Calculated properties

DFT-r2SCAN gives Cu1 Ga1 Mn1 S3 (Cm, No. 8) a phonon mean free path at which the normalized cumulative κ<sub>L</sub> reaches 0.5 (BTE with r2SCAN, T = 300 K) of 127.5 nm and a 4-phonon to total scattering rate ratio τ<sub>4ph</sub>⁻¹/τ<sub>tot</sub>⁻¹ for heat-carrying modes at 300 K (r2SCAN) of 16.7 %.
DFT-r2SCAN predicts that RaGe6N8 (Imm2) has a phonon mean free path at which the normalized cumulative κ<sub>L</sub> reaches 0.5 (BTE with r2SCAN, T = 300 K) of 31.3 nm, a κ<sub>L</sub> (avg., isotopically pure, 300 K, r2SCAN-BTE) of 11.07 W/m·K and a 4ph scattering rate Γ<sub>4ph</sub> normalised by the total rate for heat-carrying modes at 300 K (BTE with r2SCAN force constants) of 9.1 %.
DFT-r2SCAN gives As2 Ca1 P1 (P-1, No. 2) a phonon mean free path at which the normalized cumulative κ<sub>L</sub> reaches 0.5 (BTE with r2SCAN, T = 300 K) of 19.1 nm and a 4ph scattering rate Γ<sub>4ph</sub> normalised by the total rate for heat-carrying modes at 300 K (BTE with r2SCAN force constants) of 7.8 %.
r2SCAN+rVV10 gives Mo1 N2 Zr1 (Pnma, No. 62) a phonon mean free path at which the normalized cumulative κ<sub>L</sub> reaches 0.5 (BTE with r2SCAN, T = 300 K) of 36.0 nm and a 4ph scattering rate Γ<sub>4ph</sub> normalised by the total rate for heat-carrying modes at 300 K (BTE with r2SCAN force constants) of 3.0 %.